Simulation summary

compound & symmetry & functional & remark & ΔE$_{mix}$ vs. Cm HfZrTiS$_{6}$ and Cm HfZrTiSe$_{6}$ [meV per atom] \\
\hline
HfZrTiSe$_{5}$S & Cm, no. 8 & rev-vdW-DF2 & doubtful: it includes the strain energy of another functional's geometry & 4.677 \\